Simulation summary

La4P2I3 (P-3m1) was studied in r²SCAN+D4, where its interlayer slip barrier per unit area equals 0.91 meV Å⁻² and its energy barrier for interlayer sliding at the more resistant gap if two exist equals 0.91 meV Å⁻².